Calculated properties

amorphous SiO2 with 4.1 OH/nm², reaction O-H* + SiMe2(NMe2)2 → O-SiMe2(NMe2)* + HNMe2 (first ligand exchange), surface cell area 1.45 nm² | RPBE//r²SCAN+rVV10 (remark: r2SCAN+rVV10 missed its lab check on barriers; a higher saddle may lie on the way; one patch of a glass that a learned potential made; the saddle covers only a later part of the step) | energy barrier from a local minimum to a saddle point, largest along the path: 1.31 eV
H-Ge(111) surface with each top Ge atom singly terminated, etch step (*Ge)GeH2(OH) + HF(g) → *GeH + GeH2F(OH)(g) (HF breaking the last Ge-Ge back bond), 1.25 nm² supercell | rev-vdW-DF2//r²SCAN+rVV10 (remark: r2SCAN+rVV10 missed its lab check on barriers) | activation energy from the adsorbed state: 1.86 eV | energy of the transition state with respect to the infinitely separated reactants: 1.34 eV | E(TS) − E(adsorbed products): 1.57 eV